Calculated properties

gaseous C5Me5, name: pentamethylcyclopentadienyl radical
functional: binary-encounter-Bethe (BEB) theory on G0W0 levels//ωB97X-D3(BJ)
remark: not checked against measurements
total EI cross section (50 eV): 26.2 Å²
total EI cross section (70 eV): 27.4 Å²
total EI cross section (100 eV): 26.4 Å²
total EI cross section (200 eV): 20.6 Å²
total EI cross section (500 eV): 11.9 Å²
total EI cross section (1000 eV): 7.18 Å²